| crystal | space group | system | functional | remark | net magnetic moment μ [μB per atom] |
|---|---|---|---|---|---|
| CrIr4 | - | (110)-cut slab, parent-cubic {210} orientation, thickness of about 8 Å, with replacement of the outermost iridium by nickel | SCAN+rVV10 | - | 0.47 |
| Mn8Si (110) | No. 139 | film 15.6 angstroms in thickness | PBEsol | doubtful | 0.09 |